Computed values

compound  symmetry  case  functional  remark  E_seg (hexagonal stacking, 0.0 Å from the fault midplane) [eV]  relative energy of the site with local cubic stacking at a distance of 2.4 Å from the middle of the fault [eV]  relative energy of the site with local cubic stacking at a distance of 4.8 Å from the middle of the fault [eV]
Ag  Fm-3m  Pt on Ag's site at the coherent twin boundary on (111), relative to its site in the bulk  r2SCAN (VASP)  not checked against measurements  0.017  0.010  0.000